Mo2ZnN (P63/mmc)
functional: DFT-r2SCAN
formation energy: -0.2 eV per atom

Ca1 Cu3 O12 Si4 (Im-3)
functional: DFT-r2SCAN
formation energy: -2.2 eV per atom

H1 K1 O4 S1 (P212121)
functional: DFT-r2SCAN
formation energy: -1.6 eV per atom
measured: H1 K1 O4 S1 (Pbca): formation enthalpy = -1160.6 kJ/mol (298.15 K)

K3 Ni1 O5 Se1 (P-1)
functional: r2SCAN+U
formation energy: -1.4 eV per atom

S3 Tm2 (P-1)
functional: DFT-r2SCAN
formation energy: -2.4 eV per atom

Co3 Fe14 Y2 (R-3m)
functional: DFT-r2SCAN
formation energy: -0.1 eV per atom

NaBeSb (P63/mmc)
functional: r2SCAN+rVV10
formation energy: -0.3 eV per atom

As2 Hg1 Na4 (P63/mmc)
functional: r2SCAN+rVV10
formation energy: -0.5 eV per atom